Crystal  Symmetry  System  Theory  Result
Ti4Co5Ag  P4/mmm  -  DFT (PBEsol)  softest optical mode frequency at q = 0 (negative if unstable) 65.22 cm⁻¹
tetragonal Nb4CrN5 (100)  I4/m, No. 87  10.3 Å film  PBEsol+DMFT  largest lasting magnetic moment of any d shell in the paramagnetic regime 3.766 Bohr magnetons; maximum equal-time d-shell moment 3.914 Bohr magnetons
1T-calcium iodide  -  2D sheet, 1 layer  MGGAC  ionization potential 7.51 eV
rhombohedral FeGa  R-3m, No. 166  Pb atom occupying a Fe lattice site (site 1 of 3), 1 in 13  PBEsol+DMFT  largest lasting magnetic moment of any d shell in the paramagnetic regime 1.624 Bohr magnetons; maximum equal-time d-shell moment 2.227 Bohr magnetons